Calculated properties

* gas-phase dissociative electron attachment e⁻ + 1-C6H12 → CH3CH2CHCH2CHCH2 + H⁻, parent molecule: 1-hexene: PBE0-D3(BJ)//ωB97X-D3(BJ) (remark: not checked against measurements) 0 K thermochemical threshold energy 3.45 eV
* gas-phase DEA channel Ti(OH)4 + e⁻ → Ti(OH)3⁻ + OH: CCSD(T)//ωB97X-D3(BJ) (remark: not checked against measurements) 0 K thermochemical threshold energy 4.27 eV
* the gas-phase dissociative ionization e⁻ + Ru(CO)2(N2) → Ru(CO)(N2)⁺ + CO + 2 e⁻: B2GP-PLYP-D3(BJ)//ωB97X-D3(BJ) (remark: not checked against measurements) 0 K thermochemical threshold energy 9.67 eV
* the gas-phase dissociative electron attachment e⁻ + TiCl3(NHMe) → TiCl3⁻ + NHMe: r2SCAN-D4//ωB97X-D3(BJ) (remark: not checked against measurements) 0 K thermochemical threshold energy 1.50 eV
* gas-phase DEA channel Fe(CO)4 + e⁻ → Fe(CO)3⁻ + CO: B2GP-PLYP-D3(BJ)//ωB97X-D3(BJ) (remark: not checked against measurements; a ground state's spin is unsure; spin-contaminated) 0 K thermochemical threshold energy 0.17 eV
* the gas-phase ion-pair formation e⁻ + In(SiCl3)Cl2 → In(SiCl3)Cl⁺ + Cl⁻ + e⁻: PBE0-D3(BJ)//ωB97X-D3(BJ) (remark: not checked against measurements) 0 K thermochemical threshold energy 7.30 eV
* the gas-phase dissociative ionization e⁻ + Sn(tBu)(NMe2)2 → Sn(NMe2)2 + tBu⁺ + 2 e⁻: ωB97M-V//ωB97X-D3(BJ) (remark: not checked against measurements) 0 K thermochemical threshold energy 7.20 eV
* dissociative electron attachment to gas-phase CF2Br yielding CFBr⁻ + F: r2SCAN-D4//ωB97X-D3(BJ) (remark: not checked against measurements) 0 K thermochemical threshold energy 2.78 eV
* gas-phase CO⁺ formation via e⁻ + NbF5(CO) → NbF5 + CO⁺ + 2e⁻: ωB97M-V//ωB97X-D3(BJ) (remark: not checked against measurements) 0 K thermochemical threshold energy 14.53 eV
* electron-induced heterolytic cleavage IrOCl → IrCl⁺ + O⁻ in the gas phase: r2SCAN-D4//ωB97X-D3(BJ) (remark: not checked against measurements) 0 K thermochemical threshold energy 13.10 eV
* gas-phase dissociative ionization e⁻ + Ge(dmamp)2 → Ge(dmamp)⁺ + dmamp + 2 e⁻, dmamp: 1-dimethylamino-2-methyl-2-propoxo: ωB97M-V//ωB97X-D3(BJ) (remark: not checked against measurements) 0 K thermochemical threshold energy 9.31 eV
* the gas-phase dissociative ionization e⁻ + AlHF2 → AlHF⁺ + F + 2 e⁻: CCSD(T)//ωB97X-D3(BJ) (remark: not checked against measurements) 0 K thermochemical threshold energy 14.54 eV
* gas-phase dissociative electron attachment e⁻ + Si(NEt2)(OMe)2 → Si(NEt2)(OMe) + OCH3⁻: B2GP-PLYP-D3(BJ)//ωB97X-D3(BJ) (remark: not checked against measurements) 0 K thermochemical threshold energy 1.28 eV
* gas-phase dissociative ionization e⁻ + SeMe(CF3) → SeMe + CF3⁺ + 2 e⁻: ωB97M-V//ωB97X-D3(BJ) (remark: not checked against measurements) 0 K thermochemical threshold energy 11.69 eV
* the gas-phase dissociative electron attachment e⁻ + SiCl(OH) → Si(OH)⁻ + Cl: CCSD(T)//ωB97X-D3(BJ) (remark: not checked against measurements) 0 K thermochemical threshold energy 4.19 eV
* gas-phase dissociative ionization e⁻ + SnMe3(acac) → SnMe2(acac) + CH3⁺ + 2 e⁻, acac: acetylacetonato: ωB97M-V//ωB97X-D3(BJ) (remark: not checked against measurements) 0 K thermochemical threshold energy 12.58 eV
* the gas-phase dissociative ionization e⁻ + C2F5CH=CH2 → CH2CHCF2 + CF3⁺ + 2 e⁻, parent molecule: 3,3,4,4,4-pentafluoro-1-butene: ωB97M-V//ωB97X-D3(BJ) 0 K thermochemical threshold energy 12.52 eV
* gas-phase dissociative ionization e⁻ + Ru(OMe)3 → Ru(OMe)2 + OCH3⁺ (rearranged) + 2 e⁻: PBE0-D3(BJ)//ωB97X-D3(BJ) (remark: not checked against measurements) 0 K thermochemical threshold energy 10.02 eV
* gas-phase dissociative ionization e⁻ + Te(SiMe3)Cl → TeCl⁺ + SiMe3 + 2 e⁻: r2SCAN-D4//ωB97X-D3(BJ) (remark: not checked against measurements) 0 K thermochemical threshold energy 11.49 eV
* Ga–H bond scission on electron attachment to gas-phase GaH giving Ga⁻ and neutral H: r2SCAN-D4//ωB97X-D3(BJ) (remark: not checked against measurements; an atom's spin-orbit lowering may be too small) 0 K thermochemical threshold energy 2.32 eV
* gas-phase ion-pair formation e⁻ + Ge(dmamp) → Ge⁻ + dmamp⁺ (rearranged) + e⁻, dmamp: 1-dimethylamino-2-methyl-2-propoxo: B2GP-PLYP-D3(BJ)//ωB97X-D3(BJ) (remark: not checked against measurements) 0 K thermochemical threshold energy 7.85 eV
* dissociative electron attachment to gas-phase HNO yielding NO⁻ + H: PBE0-D3(BJ)//ωB97X-D3(BJ) (remark: not checked against measurements) 0 K thermochemical threshold energy 1.67 eV
* gas-phase dissociative electron attachment e⁻ + GeCl(NMe2)2 → GeCl(NMe2) + NMe2⁻: PBE0-D3(BJ)//ωB97X-D3(BJ) (remark: not checked against measurements) 0 K thermochemical threshold energy 0.52 eV
* gas-phase dissociative ionization e⁻ + LaCl3(OMe2) → LaCl2(OMe2)⁺ + Cl + 2 e⁻: B2GP-PLYP-D3(BJ)//ωB97X-D3(BJ) (remark: not checked against measurements) 0 K thermochemical threshold energy 10.63 eV
* the gas-phase dissociative ionization e⁻ + TiCl3(SMe) → TiCl3 + SMe⁺ + 2 e⁻: CCSD(T)//ωB97X-D3(BJ) (remark: not checked against measurements; some of this molecule's thresholds have a large triples correction) 0 K thermochemical threshold energy 12.09 eV
* gas-phase dissociative electron attachment e⁻ + AsH2Ph → AsH2⁻ + Ph: PBE0-D3(BJ)//ωB97X-D3(BJ) (remark: not checked against measurements) 0 K thermochemical threshold energy 1.88 eV
* dissociative electron attachment to gas-phase SF2Br yielding F⁻ and SFBr: PBE0-D3(BJ)//ωB97X-D3(BJ) (remark: not checked against measurements) 0 K thermochemical threshold energy -1.02 eV
* gas-phase electron-impact dissociative ionization e + MnO2 → MnO⁺ + O + 2e: CCSD(T)//ωB97X-D3(BJ) (remark: not checked against measurements; a large triples correction; spin-contaminated) 0 K thermochemical threshold energy 13.10 eV
* gas-phase ion-pair formation e⁻ + Ir(acac) → Ir⁺ + acac⁻ + e⁻, acac: acetylacetonato: B2GP-PLYP-D3(BJ)//ωB97X-D3(BJ) (remark: not checked against measurements; includes a large, rough spin-orbit shift; a ground state's spin is unsure) 0 K thermochemical threshold energy 9.37 eV
* the gas-phase dissociative ionization e⁻ + Mg(SiH3)Cl → MgCl⁺ + SiH3 + 2 e⁻: PBE0-D3(BJ)//ωB97X-D3(BJ) (remark: not checked against measurements) 0 K thermochemical threshold energy 10.27 eV
* gas-phase dissociative electron attachment e⁻ + IrCp(CO)(py) → IrCp(CO)⁻ + pyridine, py: pyridine: ωB97M-V//ωB97X-D3(BJ) (remark: not checked against measurements) 0 K thermochemical threshold energy 0.25 eV
* gas-phase dissociative electron attachment e⁻ + InEt2(hmds) → InEt2⁻ + hmds, hmds: bis(trimethylsilyl)amido: r2SCAN-D4//ωB97X-D3(BJ) (remark: not checked against measurements) 0 K thermochemical threshold energy 2.17 eV